First-principles data

formula & space group & case & theory & remark & result \\
\hline
As1 Cl1 Mg2 & No. 156 & (0001)-plane biaxial strain: +2.4%, cell clamped out of plane & MACE-MPA-0+D3(BJ) (machine-learned potential) & - & lowest Γ-point phonon frequency excluding acoustic modes (imaginary reported as negative) 76.21 cm^-1 \\
O3 W1 & No. 129 & under biaxial strain of +1.5% in the (001) plane & DFT (PBEsol) & - & lowest Γ-point phonon frequency excluding acoustic modes (imaginary reported as negative) -242.9 cm^-1 \\
As1 Cd6 Sb3 & No. 166 & - & DFT-LDA & - & electronic density of states near the Fermi level (within about 0.2 eV) 0.374 states/eV per atom \\
LiZnP & F-43m & +1% uniaxial strain along [001] & DFT (PBEsol) & doubtful & σ (uniaxial, tension positive) 1.166 GPa \\